First-principles data

orthorhombic CoLa₂C [#71] by r2SCAN+rVV10 -> out-of-plane distance between a layer's outermost nuclei 3.50 Å, bulk layer spacing d 7.12 Å, minimum interatomic separation between neighbouring layers 4.43 Å
monoclinic Co₂Te₃Se [#12] by r2SCAN+rVV10 -> out-of-plane distance between a layer's outermost nuclei 3.40 Å, bulk layer spacing d 5.49 Å, minimum interatomic separation between neighbouring layers 3.49 Å
SrCoGe [P4/nmm] by r2SCAN+rVV10 -> out-of-plane distance between a layer's outermost nuclei 5.12 Å, bulk layer spacing d 8.78 Å, minimum interatomic separation between neighbouring layers 4.52 Å
monoclinic TaCo₂Te₃ [#11] by r2SCAN+rVV10 -> out-of-plane distance between a layer's outermost nuclei 3.88 Å, bulk layer spacing d 6.92 Å, minimum interatomic separation between neighbouring layers 3.89 Å
La4Se2Cl3 [P-3m1] by r2SCAN+rVV10 -> out-of-plane distance between a layer's outermost nuclei 13.39 Å, layer strain upon isolation from the bulk -0.2 %, bulk layer spacing d 16.02 Å, minimum interatomic separation between neighbouring layers 3.65 Å
MoSe2 [P-6m2] by r2SCAN+rVV10 -> out-of-plane distance between a layer's outermost nuclei 3.31 Å, layer strain upon isolation from the bulk 0.0 %, bulk layer spacing d 7.16 Å, minimum interatomic separation between neighbouring layers 3.85 Å
rhombohedral zinc telluride (ZnTe) [#166] by r2SCAN+rVV10 -> out-of-plane distance between a layer's outermost nuclei 3.73 Å, layer strain upon isolation from the bulk -0.2 %, bulk layer spacing d 7.05 Å, minimum interatomic separation between neighbouring layers 4.14 Å
Sb2S3 [P-1] by r2SCAN+rVV10 -> out-of-plane distance between a layer's outermost nuclei 2.67 Å, bulk layer spacing d 5.12 Å, minimum interatomic separation between neighbouring layers 3.29 Å
triclinic C₁₅H₁₄CoN₂O₄ [#2] by r2SCAN+rVV10 -> out-of-plane distance between a layer's outermost nuclei 9.47 Å, bulk layer spacing d 7.11 Å, minimum interatomic separation between neighbouring layers 2.10 Å
ZrSnSe4 [Imm2] by r2SCAN+rVV10 -> out-of-plane distance between a layer's outermost nuclei 4.39 Å, bulk layer spacing d 7.45 Å, minimum interatomic separation between neighbouring layers 3.80 Å
MnS2O6F2 [P-3] by r2SCAN+U+rVV10 -> out-of-plane distance between a layer's outermost nuclei 6.33 Å, layer strain upon isolation from the bulk -0.5 %, bulk layer spacing d 6.68 Å, minimum interatomic separation between neighbouring layers 2.97 Å
monoclinic MnAgP₂Se₆ [#5] by r2SCAN+rVV10 -> out-of-plane distance between a layer's outermost nuclei 3.51 Å, bulk layer spacing d 6.73 Å, minimum interatomic separation between neighbouring layers 3.84 Å
triclinic C₃₄H₁₈O₂₀Sr₅ [#2] by r2SCAN+rVV10 -> out-of-plane distance between a layer's outermost nuclei 13.53 Å, bulk layer spacing d 12.32 Å, minimum interatomic separation between neighbouring layers 2.16 Å
monoclinic Sn₂O(C₄O₄)·H₂O [#12] by r2SCAN+rVV10 -> out-of-plane distance between a layer's outermost nuclei 5.40 Å, bulk layer spacing d 5.97 Å, minimum interatomic separation between neighbouring layers 2.97 Å
monoclinic PtNb₂Se₂S₄ [#12] by r2SCAN+rVV10 -> out-of-plane distance between a layer's outermost nuclei 4.00 Å, bulk layer spacing d 6.11 Å, minimum interatomic separation between neighbouring layers 3.47 Å
monoclinic ScBiCl₆ [#5] by r2SCAN+rVV10 -> out-of-plane distance between a layer's outermost nuclei 2.91 Å, bulk layer spacing d 5.87 Å, minimum interatomic separation between neighbouring layers 3.58 Å
monoclinic AuPd₂Ba₆ [#12] by r2SCAN+rVV10 -> out-of-plane distance between a layer's outermost nuclei 3.40 Å, bulk layer spacing d 7.30 Å, minimum interatomic separation between neighbouring layers 4.55 Å
trigonal ThP₂O₆F₂ [#164] by r2SCAN+rVV10 -> out-of-plane distance between a layer's outermost nuclei 6.48 Å, layer strain upon isolation from the bulk -0.9 %, bulk layer spacing d 5.13 Å, minimum interatomic separation between neighbouring layers 3.03 Å
trigonal zirconium selenite (Zr(SeO₃)₂) [#164] by r2SCAN+rVV10 -> out-of-plane distance between a layer's outermost nuclei 3.87 Å, layer strain upon isolation from the bulk -0.4 %, bulk layer spacing d 5.24 Å, minimum interatomic separation between neighbouring layers 3.33 Å
V3IBr7 [Cm] by r2SCAN+U+rVV10 -> out-of-plane distance between a layer's outermost nuclei 3.30 Å, bulk layer spacing d 6.24 Å, minimum interatomic separation between neighbouring layers 3.78 Å
orthorhombic TiCl₂F [#71] by r2SCAN+U+rVV10 -> out-of-plane distance between a layer's outermost nuclei 3.39 Å, bulk layer spacing d 5.90 Å, minimum interatomic separation between neighbouring layers 3.65 Å
trigonal Cr₃SeBr₇ [#156] by r2SCAN+U+rVV10 -> out-of-plane distance between a layer's outermost nuclei 2.92 Å, layer strain upon isolation from the bulk 0.0 %, bulk layer spacing d 6.07 Å, minimum interatomic separation between neighbouring layers 3.77 Å
orthorhombic Ni₂Se [#63] by r2SCAN+rVV10 -> out-of-plane distance between a layer's outermost nuclei 4.70 Å, layer strain upon isolation from the bulk -0.4 %, bulk layer spacing d 7.26 Å, minimum interatomic separation between neighbouring layers 3.62 Å
NpI3 [Cmcm] by r2SCAN+rVV10 -> out-of-plane distance between a layer's outermost nuclei 4.88 Å, bulk layer spacing d 7.03 Å, minimum interatomic separation between neighbouring layers 4.24 Å